Calculated properties

r2SCAN + one-dimensional multiphonon theory with HSE06 coupling predicts that the Va(O)–La(Zr) complex in ordered Hf0.5Zr0.5O2 (Pc) (1Hf+2Zr-coordinated O site (mean 2.11 Å), net spin polarization 1 μB in the +2 charge state and 0 μB in the +1 charge state) (remark: one charge would lose its carrier to a band; the host also self-traps holes; from an extrapolated curve; such values missed their lab check badly, and real capture can be far faster) has a direct multiphonon hole capture cross-section at 300 K, charge state +1 of 2.9e-21 cm².
HSE06 + one-dimensional multiphonon theory gives the Sn(Hf)–C(O) complex in monoclinic HfO2 (P21/c) (on O bonded to 3 Hf at 2.08 Å on average, magnetization 1 μB per cell at charge +3 and 0 μB per cell at charge +2) (remark: it has rearranged away from the named sites; one charge is never the lowest (negative U); other routes probably dominate; such values missed their lab check badly, and real capture can be far faster) a direct multiphonon-emission cross section for conduction-band electron capture at 300 K, q = +3 of 3.3e-22 cm², a direct multiphonon-emission cross section for conduction-band electron capture at 150 K, q = +3 of 1.9e-23 cm², a direct multiphonon-emission cross section for conduction-band electron capture at 450 K, q = +3 of 6.4e-21 cm², an electron capture coefficient C_n at 300 K by direct multiphonon capture, initial charge state +3 of 3.1e-15 cm³/s and an E_a of the electron capture cross section around 300 K, defect initially in charge state +3 of 0.17 eV.
HSE06 + one-dimensional multiphonon theory predicts that the Sn(Si)–F(O) complex in alpha-quartz SiO2 (P3221) (N↑ − N↓ equivalent to 0 μB at q = +1 and 1 μB at q = 0, higher-lying local minimum at q = +1) (remark: it has rearranged away from the named sites; other routes probably dominate; such values missed their lab check badly, and real capture can be far faster) has a direct multiphonon-emission cross section for conduction-band electron capture at 300 K, q = +1 of 5.5e-20 cm², a direct multiphonon-emission cross section for conduction-band electron capture at 150 K, q = +1 of 3.1e-20 cm², a direct multiphonon-emission cross section for conduction-band electron capture at 450 K, q = +1 of 1.3e-19 cm², an electron capture coefficient C_n at 300 K by direct multiphonon capture, initial charge state +1 of 9.2e-13 cm³/s and an E_a of the electron capture cross section around 300 K, defect initially in charge state +1 of 0.04 eV.
r2SCAN + one-dimensional multiphonon theory with HSE06 coupling gives the H(i)–Sn(Ga) complex in hexagonal GaN (N↑ − N↓ equivalent to 1 μB at q = +1 and 0 μB at q = 0, higher-lying local minimum at q = +1) (remark: one charge is never the lowest (negative U); such values missed their lab check badly, and real capture can be far faster) a direct multiphonon hole capture cross-section at 300 K, charge state 0 of 1.5e-15 cm².
DD-r2SCAN + one-dimensional multiphonon theory with HSE06 coupling gives the Va(C)–P(Si) complex in 4H-SiC (Si_h–C_k site pair, total magnetization 1 μ_B (q = 0) and 0 μ_B (q = -1)) (remark: such values missed their lab check badly, and real capture can be far faster) a direct multiphonon-emission cross section for conduction-band electron capture at 300 K, q = 0 of 1.3e-15 cm².
HSE06 + one-dimensional multiphonon theory predicts that the O(i)–Hf(In) complex in ZnGaInO4 (P2/m) (ordered cation arrangement, at the In site with 6 O nearest neighbours, mean distance 2.19 Å, net magnetization 1 μB in charge state 0 and 0 μB in charge state -1) (remark: one charge is never the lowest (negative U); other routes probably dominate; such values missed their lab check badly, and real capture can be far faster) has a direct multiphonon-emission cross section for conduction-band electron capture at 300 K, q = 0 of 1.1e-19 cm², a direct multiphonon-emission cross section for conduction-band electron capture at 150 K, q = 0 of 1.4e-20 cm², a direct multiphonon-emission cross section for conduction-band electron capture at 450 K, q = 0 of 2.9e-19 cm², an electron capture coefficient C_n at 300 K by direct multiphonon capture, initial charge state 0 of 2.7e-12 cm³/s and an E_a of the electron capture cross section around 300 K, defect initially in charge state 0 of 0.07 eV.
HISS + one-dimensional multiphonon theory with HSE06 coupling predicts that the Va(O)–N(O) complex in β-Ga2O3 (first O site 4-coordinate by Ga, mean 2.01 Å, second O site 3-coordinate by Ga, mean 1.87 Å, spin-only moments 1 μB (charge 0) and 0 μB (charge -1), charge 0 in a higher-lying local minimum) (remark: one charge is never the lowest (negative U); the host also self-traps holes; from an extrapolated curve; other routes probably dominate; such values missed their lab check badly, and real capture can be far faster) has a direct multiphonon hole capture cross-section at 300 K, charge state -1 of 1.3e-19 cm².
HISS + one-dimensional multiphonon theory with HSE06 coupling predicts that the C(i)–Pt(Si) complex in c-Si (N↑ − N↓ equivalent to 0 μB at q = 0 and 1 μB at q = -1, higher-lying local minimum at q = 0) (remark: the same atoms are lower as another defect; a lower electronic state was found; the carrier changes its orbital on the way; from an extrapolated curve; near or past the s-wave limit, so it only shows fast capture; such values missed their lab check badly, and real capture can be far faster) has a direct multiphonon hole capture cross-section at 300 K, charge state -1 of 3.4e-14 cm².
HSE06 + one-dimensional multiphonon theory gives a Sb(Ga) center in CuAu-type In0.5Ga0.5As (overall spin moment 0 μB when the defect charge is +2, 1 μB when it is +1) (remark: other routes probably dominate; such values missed their lab check badly, and real capture can be far faster) a direct multiphonon hole capture cross-section at 300 K, charge state +1 of 4.6e-19 cm², a direct multiphonon hole capture cross-section at 150 K, charge state +1 of 1.9e-20 cm², a direct multiphonon hole capture cross-section at 450 K, charge state +1 of 1.9e-18 cm², a nonradiative hole capture coefficient at 300 K, direct multiphonon emission, for a centre initially in charge state +1 of 8.1e-12 cm³/s and a thermal activation energy of σ_p near 300 K, hole capture by the defect in charge state +1 of 0.10 eV.
DD-r2SCAN + one-dimensional multiphonon theory with HSE06 coupling predicts that the H(i)–Ga(Al) complex in α-Al2O3 (overall spin moment 1 μB when the defect charge is 0, 0 μB when it is -1) (remark: one charge is never the lowest (negative U); such values missed their lab check badly, and real capture can be far faster) has a direct multiphonon-emission cross section for conduction-band electron capture at 300 K, q = 0 of 4.3e-18 cm².
DD-r2SCAN + one-dimensional multiphonon theory with HSE06 coupling gives a Ti(Ga) center in zinc-blende GaP (overall spin moment 0 μB when the defect charge is +1, 1 μB when it is 0) (remark: other routes probably dominate; depends on where the coupling is taken; such values missed their lab check badly, and real capture can be far faster) a direct multiphonon hole capture cross-section at 300 K, charge state 0 of 1.6e-23 cm².
HISS + one-dimensional multiphonon theory with HSE06 coupling gives a F(O) center in cubic Y2O3 (N↑ − N↓ equivalent to 1 μB at q = 0 and 0 μB at q = -1, higher-lying local minimum at q = -1) (remark: a lower electronic state was found; such values missed their lab check badly, and real capture can be far faster) a direct multiphonon-emission cross section for conduction-band electron capture at 300 K, q = 0 of 3.1e-16 cm².